DFT results

Within r2SCAN, an O atom (bonded to 3 Ga; 3.76 Å from the defect) at interstitial H (charge +1; as a hydroxyl; nearest metals Ga at 2.3 Å, Ga at 2.4 Å, Ga at 2.6 Å, Zn at 2.6 Å and Ga at 3.1 Å) in Ga-Zn-O in the amorphous phase (Ga:Zn at. ratio 5:1) (remark: not checked against measurements; a learned potential made the glass; without the cell's charged background, about 0.2 eV higher per unit of positive charge; with the core hole its sign may differ) is found to have an O 1s binding energy shift in the initial-state approximation, relative to the O mean in the pristine film of 0.72 eV and an O 1s binding energy shift in the initial-state approximation, relative to the same atom without the defect of 0.13 eV. An O atom (bonded to 2 Ga and 1 Zn; 3.17 Å from the defect) at an O vacancy holding one H (charge +1; as H on metal; the missing O was bonded to 2 Ga and 1 Zn; nearest metals Ga at 1.8 Å, Zn at 2.0 Å, Ga at 3.1 Å, Ga at 3.5 Å and Zn at 3.6 Å) in Ga-Zn-O in the amorphous phase (Ga:Zn at. ratio 1:1) was studied in r2SCAN (remark: not checked against measurements; a learned potential made the glass; without the cell's charged background, about 0.2 eV higher per unit of positive charge; with the core hole its sign may differ), where its O 1s binding energy shift in the initial-state approximation, relative to the O mean in the pristine film equals 0.48 eV and its O 1s binding energy shift in the initial-state approximation, relative to the same atom without the defect equals 0.25 eV. An O atom (bonded to 1 In and 2 Ga; 3.13 Å from the defect) at interstitial H (charge -1; as a hydroxyl; nearest metals In at 2.6 Å, Ga at 2.6 Å, In at 2.7 Å, Ga at 2.8 Å and In at 2.8 Å) in amorphous In-Ga-Zn-O (In:Ga:Zn = 2:3:1) was studied in r2SCAN (remark: not checked against measurements; a learned potential made the glass; metals trap two of the electrons, and in HSE06 such forms are almost never as stable as charge +1; includes a lasting rearrangement of the glass; without the cell's charged background, about 0.2 eV higher per unit of positive charge; with the core hole its sign may differ), where its O 1s binding energy shift in the initial-state approximation, relative to the O mean in the pristine film equals -0.28 eV and its O 1s binding energy shift in the initial-state approximation, relative to the same atom without the defect equals -0.56 eV. An O atom (bonded to 4 Zn; 3.26 Å from the defect) at interstitial H (charge -1; as a hydroxyl; nearest metals Zn at 2.5 Å, Zn at 2.5 Å, Zn at 2.8 Å, Zn at 2.9 Å and Ga at 3.0 Å) in Ga-Zn-O in the amorphous phase (Ga:Zn at. ratio 1:5) was studied in r2SCAN (remark: not checked against measurements; a learned potential made the glass; metals trap two of the electrons, and in HSE06 such forms are almost never as stable as charge +1; includes a lasting rearrangement of the glass; without the cell's charged background, about 0.2 eV higher per unit of positive charge; with the core hole its sign may differ), where its O 1s binding energy shift in the initial-state approximation, relative to the O mean in the pristine film equals 0.22 eV and its O 1s binding energy shift in the initial-state approximation, relative to the same atom without the defect equals 0.11 eV.